First-principles data

Formula; Case; Method; Remark; net Pt atom uptake per ALD cycle at 300 °C [atoms/nm²]; net Si atom uptake per ALD cycle at 300 °C [atoms/nm²]
thermal ALD of PtSi on Si-terminated PtSi(011) (axes b < a < c) from Pt(acac)2, then Si3H8; doses: 10 Pa for 2 s then 100 Pa for 10 s, with 5 s purges, acac: acetylacetonate; a mean-field microkinetic model on optB88-vdW//rev-vdW-DF2 (worse than guessing on published processes); "this model missed its lab check; the model has no sink for the precursor's carbon, so any that stays limits growth; saturation is unsure, as dense layers rebuild the surface; no growth of PtSi, with solid SiO2 favoured; that may be false, as this functional puts deposition too far uphill; not yet steady"; 0.00; 0.00